DFT results

orthorhombic AlB3N4 (space group Imm2), at 4 gigapascals by PBE+D3(BJ) -> electron effective mass m* 0.49 m_0
La2GaAlO6 (space group R-3) by DFT-PBE (remark: doubtful) -> electron effective mass m* 1.74 m_0